DFT results

| compound | space group | case | theory | peak power factor with holes at 300 K for 10 fs [μW/(cm K²)] |
|---|---|---|---|---|
| zinc-blende HgSe | F-43m | temperature: 300, doping: 20 | a relaxation time of 10 fs in r2SCAN with spin-orbit coupling | 5.8 |